{"compound": "reaction Ir(acac)3(g) + Al(CH3)3(g) → IrAl(s) + 6 C2H4(g) + 6 CO(g) + 3 H2(g)", "system": "acac: acetylacetonate", "method": "rev-vdW-DF2", "remark": "this method missed its lab check, putting depositions too far uphill", "electronic reaction energy [eV]": 9.49, "reaction free energy with each gas at 1 bar (200 °C) [eV]": -1.03, "reaction free energy with each gas at 1 bar (300 °C) [eV]": -2.93, "reaction free energy with each gas at 1 bar (400 °C) [eV]": -4.83}
{"compound": "reaction Mo(N(CH3)2)4(g) + 4 HI(g) → Mo(s) + 2 CH3NCH2(g) + 4 CH3I(g) + 2 NH3(g)", "method": "rev-vdW-DF2", "remark": "this method missed its lab check, putting depositions too far uphill", "electronic reaction energy [eV]": -0.35, "reaction free energy with each gas at 1 bar (200 °C) [eV]": -2.65, "reaction free energy with each gas at 1 bar (300 °C) [eV]": -3.14, "reaction free energy with each gas at 1 bar (400 °C) [eV]": -3.63}
{"compound": "reaction 2 Ni(Me-amd)2(g) + SiH4(g) → Ni2Si(s) + 2 HMe-amd(g) + 2 CH3NCCH2(g) + 2 CH2NH(g) + 2 H2(g)", "system": "HMe-amd: N,N'-dimethylacetamidine, Me-amd: N,N'-dimethylacetamidinate", "method": "RPBE//rev-vdW-DF2", "remark": "this method missed its lab check, putting depositions too far uphill", "electronic reaction energy [eV]": 0.56, "reaction free energy with each gas at 1 bar (200 °C) [eV]": -3.42, "reaction free energy with each gas at 1 bar (300 °C) [eV]": -4.17, "reaction free energy with each gas at 1 bar (400 °C) [eV]": -4.93}
{"compound": "the reaction 2 RuCp2(g) + 3 SiH3CH3(g) → Ru2Si3(s) + 23/2 C2H2(g) + 15/2 H2(g)", "method": "rev-vdW-DF2", "remark": "this method missed its lab check, putting depositions too far uphill", "electronic reaction energy [eV]": 23.52, "reaction free energy with each gas at 1 bar (200 °C) [eV]": 11.95, "reaction free energy with each gas at 1 bar (300 °C) [eV]": 9.88, "reaction free energy with each gas at 1 bar (400 °C) [eV]": 7.78}
{"compound": "reaction [Al(N(CH3)2)3]2(g) + Cu(P(CH3)3)Cp(g) → CuAl(s) + AlCp(g) + P(CH3)3(g) + 6 CH3NCH2(g) + 3 H2(g)", "method": "RPBE//rev-vdW-DF2", "remark": "this method missed its lab check, putting depositions too far uphill", "electronic reaction energy [eV]": 7.79, "reaction free energy with each gas at 1 bar (200 °C) [eV]": -0.03, "reaction free energy with each gas at 1 bar (300 °C) [eV]": -1.41, "reaction free energy with each gas at 1 bar (400 °C) [eV]": -2.78}
{"compound": "reaction Ti(N(CH3)2)2Cl2(g) + 2 SiH3CH3(g) → TiSi2(s) + 2 CH3NCH2(g) + 2 H2(g) + 2 CH4(g) + 2 HCl(g)", "method": "optB88-vdW//rev-vdW-DF2", "remark": "this method missed its lab check, putting depositions too far uphill", "electronic reaction energy [eV]": 4.18, "reaction free energy with each gas at 1 bar (200 °C) [eV]": 1.01, "reaction free energy with each gas at 1 bar (300 °C) [eV]": 0.42, "reaction free energy with each gas at 1 bar (400 °C) [eV]": -0.17}
{"compound": "the reaction Ru(CH3)Cp(CO)2(g) + 16 O3(g) → Ru(s) + 6 CO2(g) + 2 CO(g) + 16 O2(g) + 4 H2O(g)", "method": "rev-vdW-DF2", "remark": "this method missed its lab check, putting depositions too far uphill", "electronic reaction energy [eV]": -52.95, "reaction free energy with each gas at 1 bar (200 °C) [eV]": -60.27, "reaction free energy with each gas at 1 bar (300 °C) [eV]": -61.83, "reaction free energy with each gas at 1 bar (400 °C) [eV]": -63.36}
{"compound": "reaction 3 Rh(CH2CHCH2)3(g) + 8 SiH2I2(g) → Rh3Si4(s) + 4 SiI4(g) + 9 CH3CHCH2(g) + 7/2 H2(g)", "method": "RPBE//rev-vdW-DF2", "remark": "this method missed its lab check, putting depositions too far uphill", "electronic reaction energy [eV]": -11.46, "reaction free energy with each gas at 1 bar (200 °C) [eV]": -14.79, "reaction free energy with each gas at 1 bar (300 °C) [eV]": -15.56, "reaction free energy with each gas at 1 bar (400 °C) [eV]": -16.32}
{"compound": "reaction of gaseous MoCl₅ with 13/12 Si₃H₈(g) to give solid MoSi₂, 5/4 SiCl₄(g) and 13/3 H₂(g)", "method": "rev-vdW-DF2", "remark": "this method missed its lab check, putting depositions too far uphill", "electronic reaction energy [eV]": -5.26, "reaction free energy with each gas at 1 bar (200 °C) [eV]": -6.80, "reaction free energy with each gas at 1 bar (300 °C) [eV]": -7.09, "reaction free energy with each gas at 1 bar (400 °C) [eV]": -7.37}
{"compound": "reaction 6 Al(C2H5)3(g) + Ru(CO)4(g) → RuAl6(s) + 9 C2H4(g) + 9 C2H6(g) + 4 CO(g)", "method": "r²SCAN+rVV10//rev-vdW-DF2", "remark": "this method missed its lab check, putting depositions too far uphill", "electronic reaction energy [eV]": 1.16, "reaction free energy with each gas at 1 bar (200 °C) [eV]": -8.26, "reaction free energy with each gas at 1 bar (300 °C) [eV]": -10.09, "reaction free energy with each gas at 1 bar (400 °C) [eV]": -11.86}
{"compound": "the reaction RuCp2(g) + [AlH(CH3)2]3(g) → RuAl(s) + 2 Al(CH3)3(g) + 2 CpH(g) + 1/2 H2(g)", "method": "optB88-vdW//rev-vdW-DF2", "remark": "this method missed its lab check, putting depositions too far uphill", "electronic reaction energy [eV]": 0.18, "reaction free energy with each gas at 1 bar (200 °C) [eV]": -1.78, "reaction free energy with each gas at 1 bar (300 °C) [eV]": -2.18, "reaction free energy with each gas at 1 bar (400 °C) [eV]": -2.57}
{"compound": "the reaction Ni(iPr-amd)2(g) + 2 SiH4(g) → NiSi2(s) + 2 CH3CH(CH3)NCHCH3(g) + 2/3 CH3CHCH2(g) + 2 CH3CN(g) + 5 H2(g)", "system": "iPr-amd: N,N'-diisopropylacetamidinate", "method": "RPBE//rev-vdW-DF2", "remark": "this method missed its lab check, putting depositions too far uphill", "electronic reaction energy [eV]": -0.02, "reaction free energy with each gas at 1 bar (200 °C) [eV]": -5.43, "reaction free energy with each gas at 1 bar (300 °C) [eV]": -6.41, "reaction free energy with each gas at 1 bar (400 °C) [eV]": -7.40}
{"compound": "the reaction W(CH3)6(g) + 2 SiH3CH3(g) → WSi2(s) + C2H6(g) + 6 CH4(g)", "method": "RPBE//rev-vdW-DF2", "remark": "this method missed its lab check, putting depositions too far uphill", "electronic reaction energy [eV]": -8.55, "reaction free energy with each gas at 1 bar (200 °C) [eV]": -10.26, "reaction free energy with each gas at 1 bar (300 °C) [eV]": -10.68, "reaction free energy with each gas at 1 bar (400 °C) [eV]": -11.09}
{"compound": "reaction Ir(C2H4)2Cp(g) + 5/4 (CH3)3CNH2(g) → Ir(s) + 51/8 C2H4(g) + 5/4 HCN(g)", "method": "optB88-vdW//rev-vdW-DF2", "remark": "this method missed its lab check, putting depositions too far uphill", "electronic reaction energy [eV]": 4.63, "reaction free energy with each gas at 1 bar (200 °C) [eV]": -0.09, "reaction free energy with each gas at 1 bar (300 °C) [eV]": -0.96, "reaction free energy with each gas at 1 bar (400 °C) [eV]": -1.83}
{"compound": "reaction RhCp(CO)2(g) + 1/2 H2(g) → Rh(s) + CpH(g) + 2 CO(g)", "method": "rev-vdW-DF2", "remark": "this method missed its lab check, putting depositions too far uphill", "electronic reaction energy [eV]": 1.35, "reaction free energy with each gas at 1 bar (200 °C) [eV]": 0.25, "reaction free energy with each gas at 1 bar (300 °C) [eV]": 0.03, "reaction free energy with each gas at 1 bar (400 °C) [eV]": -0.18}
{"compound": "reaction 7 TiSi(s) + SiH3N(CH3)2(g) → 4 TiSi2(s) + 2 TiC(s) + TiN(s) + 9/2 H2(g)", "method": "RPBE//rev-vdW-DF2", "remark": "not checked against measurements", "electronic reaction energy [eV]": -0.84, "reaction free energy with each gas at 1 bar (200 °C) [eV]": -3.38, "reaction free energy with each gas at 1 bar (300 °C) [eV]": -3.75, "reaction free energy with each gas at 1 bar (400 °C) [eV]": -4.13}